First-principles data

HSE06+D3 predicts that a 2D slab of Mg₂SrI₆ [C2/m, #12] (1 layer) has a calculated Eg of 4.61 eV.